DFT results

Task: estimate the HSE06+BSE result for zinc-blende AlAs [F-43m] (-0.75% biaxial strain in the (001) plane).
Answer: index of refraction at 589 nm (excitons included) 3.396
When unstrained AlAs (zincblende, F-43m) is measured, the refractive index is 3.178 (at 573 nm).

Task: estimate the HSE06 result for CoAuTa [P6_3/mmc, No. 194].
Answer: frequency of the lowest Γ-point optical mode (negative values denote imaginary frequencies) -132.0 cm-1

Task: estimate the HSE06+D3(BJ) result for anatase TiO2 [I41/amd].
Answer: computed E_g 3.70 eV
When TiO2 (I41/amd) is measured, the band gap is 3.26 eV (anatase).

Q: What does HSE12 give for Hg2SSe [P-4m2]?
A: The volume per atom is 27.5 Å³ per atom.

Task: estimate the r2SCAN result for calcite CaCO3 [R-3c] (+2.25% biaxial strain in the (10-10) plane).
Answer: energy difference ΔE with respect to the unstrained lattice 3.892 meV per atom and avg. in-plane stress (+ = tension) 2.506 GPa

Task: estimate the HSE06 result for Ga2AlP2As [Imm2].
Answer: computed min. direct gap 2.549 eV

Q: What does MACE-MPA-0 (machine-learned potential) give for InPd5 [P-62m, No. 189]?
A: The modulus of rigidity (Hill average) is 43.47 GPa, the modulus of elasticity (Hill average) is 118.4 GPa, the elastic stiffness coefficient c11 is 200.8 GPa, the elastic stiffness coefficient c12 is 124.2 GPa, the elastic stiffness coefficient c13 is 97.48 GPa and the elastic stiffness coefficient c33 is 242.1 GPa.

Task: estimate the HSE06 result for ordered In0.6Al0.4As0.4P0.6 [Imm2, No. 44].
Answer: computed E_g 1.61 eV

Task: estimate the GLLB-SC result for cubic Hf3N4 (-3% strain applied along the [110] axis).
Answer: computed E_g 2.17 eV
Measurements on unstrained Hf3N4 (cubic Th3P4 type, I-43d) find a band gap of 1.8 eV (nearly direct; spectroscopy combined with theory, soft X-ray spectroscopy).

Task: estimate the PBEsol result for ordered Ge0.2Si0.8C [P3m1, No. 156].
Answer: S-wave velocity of the polycrystalline material 6.821 km s⁻¹ and Debye temperature (elastic) 1017 K

Q: What does PBEsol give for AlB3P2As2 [Cmm2, No. 35] (remark: without LO-TO splitting)?
A: The ω_max(Γ) is 666 cm-1.

Q: What does LAK give for LiIn2SbTe2 [I-4m2]?
A: The computed min. direct gap is 0.776 eV.